DFT results

WSSe bilayer sliding from AbA BcB to AbA CaC stacking, lower layer S-W-Se and upper layer Se-W-S from the bottom, 4 GPa out-of-plane compression, bottom-to-top site notation, anions capitalized; rev-vdW-DF2 (remark: not checked against measurements; sensitive to the choice of valence shells); Frenkel-Kontorova shear soliton energy 1.494 eV/nm; E_DW (tensile wall, FK model) 2.351 eV/nm; FK-model width of a tensile domain boundary 4.22 nm